Simulation summary

optB88-vdW//rev-vdW-DF2 predicts that hafnium monosilicide (111) (space group #62) (outer planes as cut: Hf/Si/Hf/Hf at depths of 0.0/0.1/0.4/0.7 Å, axes: 6.9 × 3.8 × 5.2 Å) (remark: not checked against measurements) has a specific surface energy (at mid-range chemical potentials) of 2.2 J/m².